Calculated properties

When [Mo(HPO4)(H2O)5]⁺(aq) (octahedral, quartet, ligand bound by 1 phosphoryl O, protonated at phosphoryl O; ligand, in any protonation state: phosphate) is calculated with ωB97M-V/SMD//B3LYP-D4 with no outer waters, the net atomic charge of molybdenum from intrinsic atomic orbitals is 1.53 e, the intrinsic atomic orbital (IAO) charge of the HPO4 ligand is -1.39 e, the IAO charge per coordinated H2O (avg.) is 0.17 e, the q_IAO(most positive H) is 0.448 e and the atomic spin population of molybdenum is 2.86.